ScTi in P-3m1, No. 164, periodic 4/4 multilayer; LDA; density of states within about 0.4 eV of the Fermi level: 1.470 states/eV per atom; largest spin moment on one atom: 0.000 μB
WN in P63mc, No. 186; optB88-vdW; density of states within about 0.4 eV of the Fermi level: 0.380 states/eV per atom
TiNb5Fe4Pd2 in I4/mmm; LDA; density of states within about 0.4 eV of the Fermi level: 0.897 states/eV per atom
Ga2AlBi3 in Pmm2, No. 25; LDA; density of states within about 0.4 eV of the Fermi level: 0.104 states/eV per atom
Zn3LaAl8 in P3m1, No. 156, using the Mg3LaAl8 cell parameters; r²SCAN-L; density of states within about 0.4 eV of the Fermi level: 0.457 states/eV per atom
Mg3Sn3S4Se2 in P3m1, No. 156; HSE06; density of states within about 0.4 eV of the Fermi level: 0.079 states/eV per atom
ordered Y3Al0.5Ga0.5Se2 in C2/m, No. 12, (001) in-plane biaxial strain of +1%; PBEsol; density of states within about 0.4 eV of the Fermi level: 0.282 states/eV per atom; energy relative to the unstrained cell: 1.611 meV/atom; mean in-plane stress, positive in tension: 1.032 GPa
FeRuSi2 in P4/mmm; r²SCAN+rVV10 (remark: doubtful: the average over energy may be far from the value at the Fermi level itself, and can even change the other way); density of states within about 0.4 eV of the Fermi level: 0.222 states/eV per atom